Calculated properties

[DFT-r2SCAN] Zr2Ti2Cr3N7 (R3m): cell parameter a = 3.065 angstrom, length of lattice vector c = 51.58 angstrom
[DFT-r2SCAN] Ga5PAs3Sb (R3m, No. 160), tellurium substitutional on arsenic (Te_As) (site 1 of 3), 1 out of 12: cell parameter a = 4.085 angstrom, length of lattice vector c = 49.69 angstrom, average distance from the dopant site to its 4 nearest neighbors = 2.698 angstrom, per-atom volume change ΔV/V_0 = 2.245 %
[DFT-PBEsol] ordered Hg0.2Zn0.8Te (Cm, No. 8), aluminum substitutional on zinc (Al_Zn) (site 2 of 4), 1 out of 12: cell parameter a = 7.571 angstrom, b-axis length = 4.382 angstrom, length of lattice vector c = 17.91 angstrom, average distance from the dopant site to its 4 nearest neighbors = 2.679 angstrom, per-atom volume change ΔV/V_0 = 1.433 %
[DFT-HSE06] CsGaSe2 (C2/c), Bi substituting for Se, 1 in 16: cell parameter a = 7.969 angstrom, b-axis length = 12.82 angstrom, length of lattice vector c = 6.258 angstrom, average distance from the dopant site to its 2 nearest neighbors = 2.731 angstrom, per-atom volume change ΔV/V_0 = 1.538 %
[DFT-r2SCAN] CoTiAs (Pnma, No. 62): cell parameter a = 6.201 angstrom, b-axis length = 3.679 angstrom, length of lattice vector c = 6.988 angstrom, mass per unit volume = 7.571 g/cm³, ⟨d_NN⟩ = 2.412 angstrom, shortest interatomic distance d_min = 2.325 angstrom
[DFT-HSE06] orthorhombic FeSi2, zirconium substitutional on iron (Zr_Fe) (site 2 of 2), 1 out of 16: cell parameter a = 9.943 angstrom, b-axis length = 7.720 angstrom, length of lattice vector c = 7.734 angstrom, average distance from the dopant site to its 8 nearest neighbors = 2.616 angstrom, per-atom volume change ΔV/V_0 = 2.675 %
[DFT-r2SCAN] Mn2LaGeSi (I4mm, No. 107): cell parameter a = 4.028 angstrom, length of lattice vector c = 11.11 angstrom
[DFT-HSE06] ordered Hf0.75Zr0.25O2 (P-42m, No. 111): cell parameter a = 5.062 angstrom, length of lattice vector c = 5.189 angstrom
[DFT-r2SCAN] KMgAgSe2 (C2/m), Zn substituting for Mg, 1 in 6: cell parameter a = 6.176 angstrom, b-axis length = 14.16 angstrom, length of lattice vector c = 6.304 angstrom, average distance from the dopant site to its 4 nearest neighbors = 2.509 angstrom, per-atom volume change ΔV/V_0 = -0.612 %
[rVV10] MnI4 (P-1), V substituting for Mn, 1 in 6: cell parameter a = 6.888 angstrom, b-axis length = 7.484 angstrom, length of lattice vector c = 7.493 angstrom, average distance from the dopant site to its 6 nearest neighbors = 2.748 angstrom, per-atom volume change ΔV/V_0 = 0.099 %
[DFT-r2SCAN] VNb4TaC3 (P3m1, No. 156), boron substitutional on carbon (B_C) (next to 3 Nb and 3 V), 1 out of 12: cell parameter a = 3.101 angstrom, length of lattice vector c = 14.71 angstrom, average distance from the dopant site to its 6 nearest neighbors = 2.179 angstrom, per-atom volume change ΔV/V_0 = 0.433 %
[DFT-r2SCAN] Zr6RhBi2 (P-62m): cell parameter a = 7.980 angstrom, length of lattice vector c = 3.682 angstrom
[DFT-r2SCAN] hafnon (HfSiO4), aluminum substitutional on silicon (Al_Si), 25% Al doping: cell parameter a = 6.577 angstrom, length of lattice vector c = 6.037 angstrom, average distance from the dopant site to its 4 nearest neighbors = 1.734 angstrom, per-atom volume change ΔV/V_0 = 1.842 %
[DFT-HSE06] AlB5N6 (C2, No. 5): cell parameter a = 8.314 angstrom, b-axis length = 3.742 angstrom, length of lattice vector c = 5.281 angstrom, mass per unit volume = 3.511 g/cm³, ⟨d_NN⟩ = 1.583 angstrom, conventional unit cell angle β = 108.1 degrees
[DFT-PBEsol] Ni2PtCo3Fe6 (P4/mmm, No. 123), zinc substitutional on iron (Zn_Fe) (site 2 of 3), 8.33% Zn doping: cell parameter a = 2.663 angstrom, length of lattice vector c = 19.35 angstrom, average distance from the dopant site to its 12 nearest neighbors = 2.597 angstrom, per-atom volume change ΔV/V_0 = 0.470 %
[DFT-r2SCAN] AlSc4N3 (P63/mmc, No. 194): cell parameter a = 3.194 angstrom, length of lattice vector c = 24.89 angstrom
[DFT-r2SCAN] Ga2PdY (Cmcm, No. 63), cadmium substitutional on gallium (Cd_Ga), 1 out of 16: cell parameter a = 4.412 angstrom, b-axis length = 10.13 angstrom, length of lattice vector c = 6.634 angstrom, average distance from the dopant site to its 5 nearest neighbors = 2.747 angstrom, per-atom volume change ΔV/V_0 = 1.125 %
[DFT-r2SCAN] PdMoHf4 (P4/mmm, No. 123): cell parameter a = 3.344 angstrom, length of lattice vector c = 10.33 angstrom, mass per unit volume = 13.18 g/cm³, ⟨d_NN⟩ = 2.859 angstrom, shortest interatomic distance d_min = 2.843 angstrom
[DFT-r2SCAN] low-pressure Mg3BN3, fluorine substitutional on nitrogen (F_N) (4-fold site), 1 out of 18: cell parameter a = 3.540 angstrom, length of lattice vector c = 16.06 angstrom, mean dopant–nearest-neighbour distance = 1.973 angstrom, per-atom volume change ΔV/V_0 = 1.168 %
[DFT-r2SCAN] InGa2AlP4 (Amm2): cell parameter a = 3.932 angstrom, b-axis length = 7.871 angstrom, length of lattice vector c = 22.30 angstrom
[DFT-HSE06] hexagonal La2O3 (P-3m1, No. 164): cell parameter a = 3.919 angstrom, length of lattice vector c = 6.139 angstrom, mass per unit volume = 6.626 g/cm³, ⟨d_NN⟩ = 2.430 angstrom, shortest interatomic distance d_min = 2.356 angstrom; vs measured: a = 3.939, c = 6.128 Å (A-type), density 6500 kg/m³
[DFT-r2SCAN] CsCl-type CaHg (Pm-3m), In substituting for Hg, 1 in 16: cell parameter a = 3.766 angstrom, average distance from the dopant site to its 8 nearest neighbors = 3.297 angstrom, per-atom volume change ΔV/V_0 = 0.512 %
[DFT-r2SCAN] Al3Ga3P4As2 (Pm, No. 6), tin substitutional on arsenic (Sn_As) (next to 1 Al and 3 Ga), 1 out of 4: cell parameter a = 6.862 angstrom, b-axis length = 3.895 angstrom, length of lattice vector c = 9.722 angstrom, average distance from the dopant site to its 4 nearest neighbors = 2.571 angstrom, per-atom volume change ΔV/V_0 = 2.212 %
[DFT-r2SCAN] AlIn2BSb4 (Cm, No. 8): cell parameter a = 14.51 angstrom, b-axis length = 4.320 angstrom, length of lattice vector c = 7.541 angstrom, mass per unit volume = 5.375 g/cm³, ⟨d_NN⟩ = 2.530 angstrom, conventional unit cell angle β = 99.53 degrees
[DFT-r2SCAN] HgCd3S2Te2 (R3m, No. 160), bismuth substitutional on tellurium (Bi_Te) (next to 1 Cd and 3 Hg), 1 out of 8: cell parameter a = 4.376 angstrom, length of lattice vector c = 43.73 angstrom, average distance from the dopant site to its 4 nearest neighbors = 2.813 angstrom, per-atom volume change ΔV/V_0 = 0.114 %
[DFT-r2SCAN] BaSe3 (P21212, No. 18), phosphorus substitutional on selenium (P_Se) (site 2 of 3), 1 out of 24: cell parameter a = 8.754 angstrom, b-axis length = 10.70 angstrom, length of lattice vector c = 5.307 angstrom, mean dopant–nearest-neighbour distance = 2.266 angstrom, per-atom volume change ΔV/V_0 = 0.418 %
[DFT-r2SCAN] Ag2Mg5Ca (Immm, No. 71): cell parameter a = 3.827 angstrom, b-axis length = 8.726 angstrom, length of lattice vector c = 11.00 angstrom, mass per unit volume = 3.411 g/cm³, ⟨d_NN⟩ = 2.878 angstrom, shortest interatomic distance d_min = 2.816 angstrom
[DFT-r2SCAN] LaPtAs (P63/mmc), Ge substituting for As, 1 in 12: cell parameter a = 4.376 angstrom, length of lattice vector c = 16.33 angstrom, average distance from the dopant site to its 3 nearest neighbors = 2.503 angstrom, per-atom volume change ΔV/V_0 = 0.128 %
[DFT-r2SCAN] BiBa4Se2 (I41/amd, No. 141), iodine substitutional on selenium (I_Se), 1 out of 8: cell parameter a = 10.74 angstrom, length of lattice vector c = 10.46 angstrom, average distance from the dopant site to its 6 nearest neighbors = 3.510 angstrom, per-atom volume change ΔV/V_0 = 1.256 %
[DFT-r2SCAN] Ag2CuAl2 (Imm2): cell parameter a = 2.933 angstrom, b-axis length = 3.774 angstrom, length of lattice vector c = 13.87 angstrom, mass per unit volume = 7.212 g/cm³, ⟨d_NN⟩ = 2.600 angstrom, shortest interatomic distance d_min = 2.567 angstrom
[DFT-r2SCAN] Ti2MgC (P63/mmc, No. 194): cell parameter a = 3.092 angstrom, length of lattice vector c = 14.93 angstrom, mass per unit volume = 3.547 g/cm³, ⟨d_NN⟩ = 2.355 angstrom, shortest interatomic distance d_min = 2.109 angstrom
[DFT-HSE06] ordered Ge0.75Si0.25 (Pmmn, No. 59): cell parameter a = 3.975 angstrom, b-axis length = 7.949 angstrom, length of lattice vector c = 5.605 angstrom